Simulation summary

SevenNet-0 (machine-learned potential) predicts that hexagonal WS<sub>3</sub> [P6/mmm, hexagonal] has a volume of 27 Å³/atom.

GGA-PBEsol gives tetragonal SrTiO<sub>3</sub> [P4mm, tetragonal] a calculated smallest direct gap of 2.249 eV. Experimentally, SrTiO3 (cubic perovskite) has a smallest direct gap of 3.75 eV (298 K, Gamma-Gamma).

MACE-MPA-0 (machine-learned potential) predicts that MgCd3O4 [P3m1] has a shear modulus (Hill average) of 22.32 GPa, a Young's modulus (Hill average) of 61.92 GPa, an elastic constant C11 of 115.3 GPa, an elastic constant C12 of 69.77 GPa, an elastic constant C13 of 78.38 GPa and an elastic constant C33 of 147.1 GPa.

GGA-PBE gives smithsonite (ZnCO<sub>3</sub>) [R-3c, rhombohedral] (biaxial ε<sub>∥</sub> = -3%, (10-10) plane) a lattice constant c of 14.83 Å, a density of 4.409 g/cm³, a mean distance to the nearest neighbour of 1.448 Å, a shortest distance from Zn to its first shell of neighbours of 2.070 Å and a longest distance from Zn to its first shell of neighbours of 2.165 Å. When unstrained ZnCO3 (hexagonal, R-3c) is measured, the density is 4.4 g/cm³ (293 K). When unstrained ZnCO3 (smithsonite, R-3c) is measured, a = 4.66, c = 14.99 Å.